CH3C/Ru(10-11), cell cross-section 0.93 nm^2 by rev-vdW-DF2 → work function (8.6 per nm²) 3.71 eV, mean Bader charge per adsorbate (8.6 per nm²) -0.48 e, work function (9.7 per nm²) 3.57 eV, mean Bader charge per adsorbate (9.7 per nm²) -0.45 e, work function (10.8 per nm²) 3.52 eV, mean Bader charge per adsorbate (10.8 per nm²) -0.44 e
NH2 adsorbed on Ru/Si-terminated CsCl-type RuSi(110), cell cross-section 0.97 nm^2 by rev-vdW-DF2 (remark: the surface itself rearranges) → work function (16.5 per nm²) 2.86 eV, mean Bader charge per adsorbate (16.5 per nm²) -0.64 e
RhAl in Pm-3m, free-standing 0.77 nm thick (111) film, 9 atomic layers, both faces Al-terminated by r2SCAN (remark: this method missed its lab check on elements' work functions) → work function 4.63 eV
NiSi2 in Fm-3m, free-standing 0.62 nm thick (111) film, 6 atomic layers, both faces Si-terminated and cut 0.78 Å above the next Ni layer, with 8 H atoms/nm² adsorbed in an ordered layer on the top face by r2SCAN (remark: this method missed its lab check on elements' work functions; magnetic here, unlike the bulk, perhaps spuriously) → work function (mean of the top and bottom faces) 4.98 eV
silver (111) surface, bare before adsorption, with 6.9 × 10¹⁴ Cl atoms/cm² adsorbed, 0.86 nm^2 surface supercell by r2SCAN+rVV10 (remark: this method missed its lab check on level shifts) → work function 6.51 eV, change in work function from the unmodified surface 2.01 eV
CHC(ads) on IrAl(110), mixed Al–Ir termination, cell cross-section 1.02 nm^2 by rev-vdW-DF2 → work function (9.8 per nm²) 3.21 eV, mean Bader charge per adsorbate (9.8 per nm²) -0.73 e
Br-adsorbed NiSi(010) (7.1 atoms/nm² on the bare surface, Pnma setting with b shortest), 1.13 nm^2 surface supercell by RPBE//r2SCAN+rVV10 (remark: a rebuilt layer, which a real surface needn't reach; the starting surface has a lower form) → work function 4.87 eV, change in work function from the unmodified surface 0.33 eV
bare tungsten(110), inhibitor layer of 3-hexyne (bound by hexyne → C6H9* + ½ H2), 1.48 nm² surface unit cell, packing density 0.7 molecules/nm² by r2SCAN+rVV10 → work function 4.45 eV